We ran r2SCAN on an O atom (bonded to 1 In and 3 Zn; 3.92 Å from the defect) at an O vacancy (charge +2; the missing O was bonded to 1 Ga and 2 Zn; nearest metals Zn at 2.2 Å, Ga at 2.3 Å, Zn at 2.5 Å, Zn at 3.1 Å and Ga at 3.7 Å) in a-InGaZnO<sub>4</sub> at a low density of 5.53 g/cm³ (remark: such values missed their lab check; a learned potential made the glass) and found that its quadrupole coupling C_Q of ¹⁷O is 1.74 MHz and its field-gradient asymmetry η is 0.56.

We ran LAK on r²SCAN geometries on an O atom (bonded to 2 In and 1 Ga; 2.96 Å from the defect) at an O vacancy (charge 0; the missing O was bonded to 1 In, 2 Ga and 1 Zn; nearest metals Ga at 1.6 Å, In at 1.7 Å, Ga at 2.1 Å, Zn at 2.5 Å and Zn at 3.6 Å) in amorphous In-Ga-Zn-O (In:Ga:Zn = 1:2:1) (remark: such values missed their lab check; a learned potential made the glass) and found that its quadrupole coupling C_Q of ¹⁷O is 4.16 MHz.